{"compound": "α-cristobalite SiO₂(101) with 4.9 OCH₃ per 100 Å²", "system": "etch step (*O)3Si(OCH3) + HF(g) → (*O)2SiF(OCH3) + *OH (HF breaking the Si-O back bond), 1.63 nm² cell", "method": "transition-state theory on HSE06-D3(BJ)//r2SCAN+rVV10 with a ωB97M-V cluster correction", "remark": "r2SCAN+rVV10 missed its lab check on barriers", "log10 of the reaction rate per free site in s⁻¹ from the gas phase at 1 Torr and 25 °C": -14.6, "log10 of the reaction rate per free site in s⁻¹ from the gas phase at 1 Torr and 250 °C": -7.4, "log10 of the reaction rate per free site in s⁻¹ from the gas phase at 1 Torr and 600 °C": -3.5, "log10 of the elementary-step rate constant in s⁻¹ from the adsorbed state at T = 25 °C": -11.1, "log10 of the elementary-step rate constant in s⁻¹ from the adsorbed state at T = 250 °C": -1.3, "log10 of the elementary-step rate constant in s⁻¹ from the adsorbed state at T = 600 °C": 4.0}
{"compound": "amorphous ZrSiO4", "system": "one N2 molecule, at one cell's lowest site, centred 2.25 Å from the nearest atom of the undisturbed glass, closest contact N to O 2.49 Å", "method": "PBE0-D3(BJ) on r2SCAN+rVV10 geometries", "remark": "not checked against measurements; a learned potential made the glass", "gas insertion energy E_ins (w.r.t. the free gas, negative for binding) [eV]": 0.29}